Crystal; Space group; Method; Result
LaCoAgSi2; F222, orthorhombic; PBEsol; "density of states N(E) averaged over approximately EF ± 0.4 eV 0.678 states/eV per atom; spin polarization near EF -34.06 %; max. Γ phonon freq. (computed cell) 353.0 cm-1; highest spin magnetic moment among all atomic sites 1.004 Bohr magnetons; ΔH_mix relative to LaAg2Si2 (I4/mmm) and LaCo2Si2 (I4/mmm) 148.4 meV/atom"
CoGa; R-3m, rhombohedral; HSE06; density of states N(E) averaged over approximately EF ± 0.4 eV 0.328 states/eV per atom
Ir4Cu; I4/m, tetragonal; LDA (VWN); density of states N(E) averaged over approximately EF ± 0.4 eV 0.940 states/eV per atom
HfZr5C; Cm; AM05; density of states N(E) averaged over approximately EF ± 0.4 eV 1.014 states/eV per atom
CrCo2GaC; P4/mmm, tetragonal; PBEsol; "density of states N(E) averaged over approximately EF ± 0.4 eV 0.778 states/eV per atom; spin polarization near EF -25.52 %; highest spin magnetic moment among all atomic sites 1.092 Bohr magnetons"
CuAl; Pmmn; LDA; density of states N(E) averaged over approximately EF ± 0.4 eV 0.268 states/eV per atom
Au2Zn; C2/m, monoclinic; vdW-DF3-opt1; density of states N(E) averaged over approximately EF ± 0.4 eV 0.270 states/eV per atom
Pt3Al; R-3m, rhombohedral; PBEsol; density of states N(E) averaged over approximately EF ± 0.4 eV 0.576 states/eV per atom